Calculated properties

Glide on (111) with slip vector 1/2[1-10] in InAs [F-43m, no. 216] (shuffle set) was studied in LDA on r2SCAN geometries (remark: not checked against measurements), where its unstable stacking fault energy γ_usf with in-plane relaxation also allowed equals 687 mJ/m².

Slip by [001] on (110) in NiAl [Pm-3m] was studied in PBEsol on r2SCAN geometries (remark: not checked against measurements), where its unstable stacking fault energy γ_usf with relaxation only normal to the slip plane equals 1314 mJ/m².